Simulation summary

When a Nb1 Si6 Ta2(001) slab (C222, #21) (19.8 Å thick) is calculated with PBEsol (remark: doubtful: it includes the strain energy of another functional's geometry), the surface energy γ is 2.75 J/m².
When a N-on-S substitution in rock-salt strontium sulfide (Fm-3m, #225) (1 of 27 replaced) is calculated with LDA (remark: doubtful: it includes the strain energy of another functional's geometry), the energy of substitution is 4.55 eV.
We ran vdW-DF-C09 on C2 Hf2 N1 Zr1 (C2/m, #12) (remark: doubtful: it includes the strain energy of another functional's geometry) and found that its formation energy referenced to the C2/m phases of Hf2ZrN3 and Hf2ZrC3 is -55.96 meV/atom.
When a Nb-on-vanadium substitution in N2 V1 W1 (Pmm2, #25) (1 of 8 replaced) is calculated with PET-OMat-S (machine-learned potential), the energy of substitution is 0.48 eV.
We ran EAM (force field) on a Fe1 Ni2 Pt1(110) slab (Pmmm, #47) (6.4 Å thick) and found that its surface energy γ is 2.19 J/m².
When an ordered Si0.25Ge0.75(11-20) slab (P3m1, #156) (4.0-Å-thick slab passivated with hydrogen) is calculated with PBEsol, the surface energy γ relative to the bulk crystal and gas-phase H2 is 0.181 J/m².
When an Al3 Co1(11-20) slab (R-3m, #166) (4.2 Å thick) is calculated with PBEsol, the surface energy γ is 1.59 J/m².
When Mo2 Se3 Te5 W2 (Cm, #8) is calculated with PBE, the calculated widest band gap in the vicinity of the Fermi level is 0.649 eV and the calculated ε(lowest unoccupied) − ε(highest occupied) is 0.649 eV.
We ran PBEsol on a neutral N interstitial in GaAl3N4 (P-42m) (under -3% of biaxial strain in the (001) plane, 32-atom cell) and found that its largest displacement of a host atom is 0.668 Å.
When a Co1 Hf1 Ni1 Si2(100) slab (I-4m2, #119) (5.5 Å thick) is calculated with PBE+rVV10L, the E_vac − E_F is 4.66 eV.
When an Ir1 Si2 Ti1(010) slab (Pmc21, #26) (4.7 Å thick) is calculated with PET-OMAD-S (machine-learned potential), the surface energy γ is 1.51 J/m².
We ran PBEsol on O8 Sc1 Ta2 Y1 (P2, #3) and found that its enthalpy of formation is -3.30 eV atom⁻¹.